{"formula": "Mn2NiFeO6", "sg": "R3", "xc": "SevenNet-0 (machine-learned potential)", "remark": "not the ground state", "average volume per atom [Å^3/atom]": 10}
{"formula": "CuRhLa2B2N2", "sg": "P-4m2", "xc": "r2SCAN meta-GGA", "average volume per atom [Å^3/atom]": 14}
{"formula": "Pt3Ru", "sg": "P4/nmm", "xc": "DFT (PBEsol)", "average volume per atom [Å^3/atom]": 15}
{"formula": "BiCuTe3", "sg": "Cmc2_1", "xc": "MACE-MPA-0 (machine-learned potential)", "average volume per atom [Å^3/atom]": 33}